Simulation summary

compound, system, method, remark, result
HfO2/nitrided SiO2/Si(001), O atom (bonded to 2 Si at 1.65 to 1.66 Å with an angle of 142°; 1.7 Å from the defect's centre; 0.1 Å into the amorphous SiO2 from the Si/SiO2 interface at the channel's upper face) at a Si dangling bond (backed by two Si and one O) (charge 0; spin moment 1 μB; 0.4 Å into the Si from the Si/SiO2 interface at the channel's upper face) in a stack, PBEsol ΔSCF on HSE06 geometries, atoms' shifts narrowly missed their lab check; one small model of the interface, "O 1s ΔBE, initial-state part (with defect minus without, same atom) 0.11 eV; final-state contribution to the O 1s core-level shift relative to the same atom without the defect -0.19 eV"
"Si(111), with one H on each top Si atom", "O atom (in ClMoO2; bonded to Mo; one of 2 alike) of the adsorbed product of the step Si-H* + MoO2Cl2 → Si-MoO2Cl* + HCl, coverage 0.87 per nm²", r²SCAN ΔSCF on r²SCAN+rVV10 geometries, not checked against measurements; the product may have lower forms, initial-state O 1s chemical shift referenced to Mo-bonded O in the free MoO2Cl2 molecule -0.75 eV
SiO2 on (001) silicon (model 3), "O atom (bonded to 2 Si at 1.62 to 1.64 Å with an angle of 132°; 3.4 Å from the defect's centre; 1.6 Å into the Si from the interface) at a Si dangling bond (backed by three Si, a model of the Pb1 centre) (charge 0; spin moment 1 μB; 1.1 Å into the Si from the interface) in a stack", PBEsol ΔSCF on HSE06 geometries, atoms' shifts narrowly missed their lab check; one small model of the interface; includes this model's interface dipole, "initial-state contribution to the O 1s core-level shift relative to the mean line position inside defect-free amorphous SiO2 -0.22 eV; ΔBE(O 1s), final-state component, w.r.t. avg. BE inside defect-free a-SiO2 -1.41 eV"
bare amorphous InGaZnO4, "O atom (bonded to Mo) of intact adsorbed MoO2Cl2, coverage 0.86 per nm²", r²SCAN ΔSCF on r²SCAN+rVV10 geometries, "its lab check passed, but had no case like this; one small patch, and a learned potential made the glass; partly dissociated, with a bond stretched by over 18%; at best metastable, as a reacted form is lower", O 1s initial-state shift vs. the substrate line 1.51 eV
α-cristobalite SiO2(101) with 4.9 single silanols per nm², "O atom (in C2H6InO3; bonded to 2 O) of the adsorbed product of the step O-InMe2* + O3 → O-InMe(CH2-OOOH)* (earlier: InMe3 binds at O-H and loses Me as CH4), coverage 0.61 per nm²", r²SCAN ΔSCF on r²SCAN+rVV10 geometries, "its lab check passed, but had no case like this; the product may have lower forms", O 1s initial-state shift vs. the substrate line 3.08 eV
"hydroxylated bixbyite Y2O3(111), with 3.1 bridging OH per nm²", "surface O atom (bonded to Y, and to Mo of the adsorbate; 1.0 Å above the adsorbate-free surface's top heavy atom) beside the adsorbed product of the step O-H* + MoO2Cl2 → O-MoO2Cl* + HCl, coverage 0.52 per nm²", r²SCAN ΔSCF on r²SCAN+rVV10 geometries, "its lab check passed, but had no case like this; the product may have lower forms", O 1s initial-state shift vs. the substrate line 2.86 eV
p(2×2) asymmetric-dimer phase of clean Si0.5Ge0.5(100), "O atom (in ClMoO2; bonded to Mo) of reacted MoO2Cl2 (split into ClMoO2 (on Ge and Si) and Cl (on Si)), coverage 0.82 per nm²", r²SCAN ΔSCF on r²SCAN+rVV10 geometries, not checked against measurements; one random arrangement of the alloy; other products may be lower, initial-state O 1s chemical shift referenced to Mo-bonded O in the free MoO2Cl2 molecule 0.17 eV
TiN(111) with a complete O monolayer at the would-be N positions and 1/3 ML of H bound to O, "O atom (bonded to C and Hf; accepting an H bond from O; one of 4 alike) of intact adsorbed Hf(OMe)4, coverage 1.08 per nm²", r²SCAN ΔSCF on r²SCAN+rVV10 geometries, not checked against measurements; an idealized termination, "initial-state part of the O 1s shift (relative to O bonded to C and Hf in gaseous Hf(OMe)4, after adding the adsorbate-free surface's work function) 0.68 eV"
"hydroxylated monoclinic ZrO2(-111), with 4.5 bridging OH per nm²", "O atom (in C6H18N3O3Zr; bonded to 2 O) of the adsorbed product of the step O-Zr(NMe2)3* + O3 → O-Zr(NMe2)2(NMeCH2-OOOH)* (earlier: Zr(NMe2)4 binds at O-H and loses NMe2 as HNMe2), coverage 0.75 per nm²", r²SCAN ΔSCF on r²SCAN+rVV10 geometries, "its lab check passed, but had no case like this; the product may have lower forms", O 1s initial-state shift vs. the substrate line 4.44 eV
bare monoclinic HfO2(-111), "O atom (in C5HF6O2; bonded to C, and to Hf of the surface; one of 2 alike) of reacted hexafluoroacetylacetone (enol) (split into C5HF6O2 (on Hf) and H (on O)), coverage 0.76 per nm²", r²SCAN ΔSCF on r²SCAN+rVV10 geometries, "its lab check passed, but had no case like this; other products may be lower", O 1s initial-state shift vs. the substrate line 1.21 eV
clean NiAl(110) slab, "O atom (bonded to C and Si, and to Al of the surface) of intact adsorbed SiMe3(OMe), coverage 1.08 per nm²", r²SCAN ΔSCF on r²SCAN+rVV10 geometries, not checked against measurements, "initial-state part of the O 1s shift (relative to O bonded to C and Si in gaseous SiMe3(OMe), after adding the adsorbate-free surface's work function) 2.73 eV"
clean GaN(10-10) slab, "O atom (in Cl2MoO2; bonded to Mo) of reacted MoO2Cl2 (split into ClMoO2 (on Ga and N) and Cl (on Ga)), coverage 1.01 per nm²", r²SCAN ΔSCF on r²SCAN+rVV10 geometries, not checked against measurements; other products may be lower, initial-state O 1s chemical shift referenced to Mo-bonded O in the free MoO2Cl2 molecule -0.44 eV
(0001) surface of 4H-SiC with every top-layer Si atom terminated by a single OH, "O atom (bonded to O and Si of the surface) of reacted atomic O (turned into HO2 (with OH from the slab, on Si)), coverage 1.02 per nm²", r²SCAN ΔSCF on r²SCAN+rVV10 geometries, not checked against measurements; an idealized termination; other products may be lower, initial-state O 1s chemical shift referenced to O bonded to 2 H atoms in the free H2O molecule 1.31 eV
a-HfO2 on a-InGa3Zn2O8, "O atom (bonded to 1 H at 0.97 Å, 1 Ga at 1.84 Å and 1 In at 2.19 Å; bonded to the added H; 2.3 Å into the amorphous InGa3Zn2O8 from the interface) at C on O's site with added H (charge +4; spin moment 1 μB; 1.0 Å into the amorphous InGa3Zn2O8 from the interface) in a stack", PBEsol ΔSCF on HSE06 geometries, atoms' shifts narrowly missed their lab check; one small model of the interface; includes a wider rearrangement of the stack; atoms move off their sites; a lower structure may be missing, "O 1s ΔBE, initial-state part (with defect minus without, same atom) 1.08 eV; final-state contribution to the O 1s core-level shift relative to the same atom without the defect 0.98 eV"
am-Al2O3 with a surface F concentration of 7.2 at./nm², "surface O atom (bonded to O and 3 Al; 3.6 Å below the adsorbate-free surface's top heavy atom) beside reacted XeF2 (split into Xe (with no bond to the surface) and 2 × F (on Al)), coverage 0.90 per nm²", r²SCAN ΔSCF on r²SCAN+rVV10 geometries, "its lab check passed, but had no case like this; one small patch, and a learned potential made the glass; the surface is metastable, as it has a lower form; other products may be lower", O 1s initial-state shift vs. the substrate line 2.26 eV
clean (0001) surface of β-Si3N4, "O atom (in C2H3O; bonded to C, and to Si of the surface) of reacted acetic acid (split into C2H3O (on N and Si) and OH (on Si)), coverage 0.67 per nm²", r²SCAN ΔSCF on r²SCAN+rVV10 geometries, "not checked against measurements; the surface is metastable, as it has a lower form; other products may be lower", initial-state O 1s chemical shift referenced to C-bonded O in the free AcOH molecule 2.72 eV
bare hexagonal La2O3(0001), surface O atom (bonded to 6 La; 2.1 Å below the surface's top heavy atom; one of 9 alike), r²SCAN ΔSCF on r²SCAN+rVV10 geometries, "its lab check passed, but had no case like this; the substrate's O line converged slowly", O 1s initial-state shift vs. the substrate line -0.08 eV
bare MgO(100), "O atom (bonded to Mo, and to Mg of the surface; O-Mo 1.72 Å, O-surface Mg 2.13 Å) of intact adsorbed MoO2Cl2, coverage 0.71 per nm²", r²SCAN ΔSCF on r²SCAN+rVV10 geometries, not checked against measurements; a bond of the surface opens, initial-state O 1s chemical shift referenced to Mo-bonded O in the free MoO2Cl2 molecule -1.75 eV
Al2O3 on Si(001), O atom (bonded to 1 Si at 1.61 Å and 1 Al at 1.74 Å with an angle of 168°; 3.3 Å from the defect's centre; 1.2 Å into the amorphous Al2O3 from the interface) at a Si dangling bond (backed by three Si) (charge 0; spin moment 1 μB; 0.6 Å into the Si from the interface) in a stack, PBEsol ΔSCF on HSE06 geometries, atoms' shifts narrowly missed their lab check; one small model of the interface, "O 1s ΔBE, initial-state part (with defect minus without, same atom) -0.02 eV; final-state contribution to the O 1s core-level shift relative to the same atom without the defect -0.02 eV"
clean InP(110) slab, "O atom (bonded to C, and to In of the surface) of intact adsorbed acetic acid, coverage 0.68 per nm²", r²SCAN ΔSCF on r²SCAN+rVV10 geometries, not checked against measurements, initial-state O 1s chemical shift referenced to C-bonded O in the free AcOH molecule 1.61 eV
bixbyite indium oxide, "nitrogen replacing oxygen adjacent to the indium vacancy, charge +2, on the In site with 6 O at 2.13 to 2.23 Å, atom: O with 1 N at 1.26 Å and 1 In at 2.39 Å, 1.3 Å from the defect", r²SCAN ΔSCF, such values missed their lab check, O 1s initial-state CLS vs. defect-free bulk 3.57 eV
SiO2/4H-SiC structure (polar faces) after nitridation, O atom (bonded to 1 H at 0.97 Å and 1 Si at 1.60 Å with an angle of 125°; bonded to the added H; 1.2 Å into the amorphous SiO2 from the interface at the C face (000-1) of 4H-SiC) at interstitial H (charge 0; spin moment 1 μB; 1.0 Å into the amorphous SiO2 from the interface at the C face (000-1) of 4H-SiC) in a stack, PBEsol ΔSCF on HSE06 geometries, "atoms' shifts narrowly missed their lab check; one small model of the interface; the H stays a proton, with its electrons on the stack's own atoms", "initial-state contribution to the O 1s core-level shift relative to the mean line position inside defect-free amorphous SiO2 0.03 eV; ΔBE(O 1s), final-state component, w.r.t. avg. BE inside defect-free a-SiO2 -0.41 eV"
bare Mo(110), "O atom (bonded to C; one of 3 alike) of intact adsorbed Mo(CO)6, coverage 0.89 per nm²", r²SCAN ΔSCF on r²SCAN+rVV10 geometries, "not checked against measurements; partly dissociated, with a bond stretched by over 18%", "initial-state part of the O 1s shift (relative to O bonded to C in gaseous hexacarbonylmolybdenum, after adding the adsorbate-free surface's work function) -0.35 eV"
Al2O3/Al0.25Ga0.75N(0001) interface, O atom (bonded to 2 Al at 1.70 to 1.73 Å with an angle of 133°; 1.5 Å from the defect's centre; 4.9 Å into the amorphous Al2O3 from the interface at the Ga face (0001) of Al0.25Ga0.75N) at an O vacancy (charge +1; spin moment 1 μB; 4.8 Å into the amorphous Al2O3 from the interface at the Ga face (0001) of Al0.25Ga0.75N) in a stack, PBEsol ΔSCF on HSE06 geometries, atoms' shifts narrowly missed their lab check; one small model of the interface; the glass has partly ordered; atoms move off their sites, "O 1s ΔBE, initial-state part (with defect minus without, same atom) 0.97 eV; final-state contribution to the O 1s core-level shift relative to the same atom without the defect -0.31 eV"
amorphous Al2O3 on amorphous InGa3Zn2O8, "O atom (bonded to 1 Ga at 1.89 Å, 1 Zn at 1.93 Å and 1 W at 1.97 Å; bonded to the added W; 1.9 Å into the amorphous InGa3Zn2O8 from the interface) at W on Ga's site with added H (charge +3; spin moment 1 μB; 2.7 Å into the amorphous InGa3Zn2O8 from the interface) in a stack", PBEsol ΔSCF on HSE06 geometries, atoms' shifts narrowly missed their lab check; one small model of the interface; includes a wider rearrangement of the stack; a lower structure may be missing, "O 1s ΔBE, initial-state part (with defect minus without, same atom) 1.10 eV; final-state contribution to the O 1s core-level shift relative to the same atom without the defect -0.35 eV"